Simulation summary

1. short-circuited bottom SrRuO$_{3}$(001) (SrO-terminated) / tetragonal P4mm BaTiO$_{3}$(001) / top Au(001) capacitor, 17 cation planes ending in TiO$_{2}$, cubic perovskite SrRuO$_{3}$ and fcc Au electrodes coherently matched to the film, abrupt single-domain model, P pointing from the top interface toward the bottom, plane 1 next to the top interface: r²SCAN+rVV10 (remark: not checked against measurements) mean cation Bader charge in cation plane 7 2.30 e, mean cation Bader charge in cation plane 8 1.56 e, mean cation Bader charge in cation plane 9 2.30 e, mean cation Bader charge in cation plane 10 1.56 e, mean cation Bader charge in cation plane 11 2.30 e, mean cation Bader charge in cation plane 12 1.56 e